DFT results

LC-ωPBE-D3(BJ)/SMD//B3LYP-D4 predicts that the aqueous cleavage of the Si-O bond of Si(OSiH3)(OH)F-OSiH3 (a cluster model of SiO2) by HF with H3PO4 (3 further explicit waters, etchant at 1 mol/L, its parts already together, associative path) (remark: this method missed its lab check; the change with temperature is unreliable) has a log10 of the Eyring rate per bond in s⁻¹ (80 °C, 1 mol/L of preassociated etchant) of 5.3 and a log10 of the Eyring rate per bond in s⁻¹ (160 °C, 1 mol/L of preassociated etchant) of 4.9.

DD-PBE0 on HSE06 geometries predicts that molybdenum substituting for titanium in rutile titanium(IV) oxide (charge 0, spin 1, about C2h symmetry, nucleus: Ti with 6 O at 1.89 to 2.00 Å, 2.97 Å from the atom with the most spin, mean of 2 alike) (remark: hardly checked against measurements for such a metal) has an isotropic ⁴⁷Ti hyperfine coupling a of -2.86 MHz and an axial ⁴⁷Ti hyperfine coupling b (A∥ = a + 2b) of 0.06 MHz.

RPBE//r2SCAN+rVV10 gives the reaction Hf(CF3COO)4* → Hf vacancy + Hf(CF3COO)4(g) at a top Hf atom (originally bonded to 6 F) on HfF4(100) (1.52 nm² cell) (remark: not checked against measurements; a state may be metastable) a desorption energy of the etch product of -0.86 eV.

PBEsol on r2SCAN geometries predicts that vacancy-assisted lithium migration in Sc-Al compound ScAl in Pm-3m (occupying the Al lattice site, associated with a missing Al atom) (remark: not checked against measurements) has a solute-vacancy binding energy (positive if they attract) of -0.08 eV.